DFT results

## trigonal AlAs3In5P3 (P3m1), sheared by +5.4% between the [11-20] and [1-100] axes
HSE06@PBE results
calculated band-gap energy: 0.78 eV

## rhombohedral Al2LuO6Sc (R3)
hybrid DFT (HSE06) results
calculated band-gap energy: 6.77 eV

## InTe2 (P-3m1), -1% biaxial strain in the (001) plane
DFT (PBEsol) results
calculated band-gap energy: 0.00 eV

## monoclinic Hf2MoSi4Ti (Pm), ε_biax = +1% in the (001) plane
DFT (r2SCAN) results
calculated band-gap energy: 0.00 eV

## hexagonal Fe3Mn3Sn2 (P-6m2), ε_biax = -3% in the (0001) plane
DFT (r2SCAN) results
calculated band-gap energy: 0.00 eV

## trigonal BN4Sc3 (P3m1)
GW (G₀W₀@PBE) results
calculated band-gap energy: 2.83 eV

## CdZn5O6 (P3m1)
HSE06@PBE results
calculated band-gap energy: 1.71 eV

## antifluorite K2Se (Fm-3m)
GW (G₀W₀@PBE) results
calculated band-gap energy: 3.94 eV

## monoclinic GeHfLa2O7 (Cm), P = 5 GPa
DFT (PBE) results
calculated band-gap energy: 2.91 eV

## NiAs-type CrTe (P63/mmc), -3% biaxial strain in the (0001) plane
HSEsol results
calculated band-gap energy: 0.00 eV
experiment: unstrained CrTe (B8_1 (NiAs type), P63/mmc): band gap 0 eV (metallic, no gap)

## monoclinic HfO8Ti2Zr (Cm), -3% strain applied along the [010] axis
PBEsol+U results
calculated band-gap energy: 3.75 eV

## GeBi2Te4, sheet, +2% biaxial strain in its plane
DFT (r2SCAN) results
calculated band-gap energy: 0.36 eV

## Ge5SiN8 (F-43m), +0.5% uniaxial strain along [001]
HSE06@PBE results
calculated band-gap energy: 2.99 eV

## monoclinic GeN8Si5 (Pm), ε_biax = -2.4% in the (001) plane
HSE06@PBE results
calculated band-gap energy: 5.60 eV

## orthorhombic CdO2Zn (Pmc2_1), +2% strain applied along the [001] axis
B3LYP results
calculated band-gap energy: 1.88 eV

## hexagonal O2Sn (P6_222)
HSE03 results
calculated band-gap energy: 3.41 eV
experiment: O2Sn (P42/mnm): band gap 3.47 eV (298 K)

## Se2Sn, ultrathin sheet, uniaxial strain of +2.4% in the sheet plane, transverse to the shortest primitive vector
HSE06@PBE results
calculated band-gap energy: 1.29 eV

## tetragonal SSeZn2 (P-4m2), ε_biax = +0.75% in the (110) plane
HSE06@PBE results
calculated band-gap energy: 2.44 eV

## tetragonal PbPdRuZn (P4mm), ε_biax = +0.8% in the (001) plane
r2SCAN+rVV10 results
calculated band-gap energy: 0.00 eV

## tetragonal AgInO4Sr2 (P4/mmm)
AM05 results
calculated band-gap energy: 1.24 eV

## half-Heusler HfNiSi, +1.5% strain applied along the [001] axis
DFT (PBE) results
calculated band-gap energy: 0.68 eV

## rhombohedral Al2N5Sc3 (R-3m), under biaxial strain of +2.4% in the (0001) plane, other dimensions fixed
mBJ results
calculated band-gap energy: 1.43 eV

## In2PAs (P-4m2), +3% biaxial strain in the (001) plane, other dimensions held
DFT (PBE) results
calculated band-gap energy: 0.00 eV

## MoS3Se3W2, ultrathin sheet, +2% in-plane biaxial strain
DFT (PBE) results
calculated band-gap energy: 1.29 eV